| Formula | Case | Functional | Remark | Mean energy of the minority-spin Cd p level in the conduction band (above the valence band edge) [eV] | Bottom of the minority-spin Cd p level in the conduction band (above the valence band edge) [eV] | Top of the minority-spin Cd p level in the conduction band (above the valence band edge) [eV] | Filling of the minority-spin Cd p level in the conduction band [%] | Share on Cd of the minority-spin Cd p level in the conduction band [%] |
|---|---|---|---|---|---|---|---|---|
| 3C-SiC (F-43m) containing 1.5×10²¹ cm⁻³ of substitutional Cd_C (3.12% of the C sublattice) | periodic array of neutral dopants, at the undoped r2SCAN lattice, no spin-orbit coupling | r2SCAN | not checked against measurements; its carriers are neither clearly free nor bound | 2.60 | 2.44 | 2.86 | 0.0 | 28 |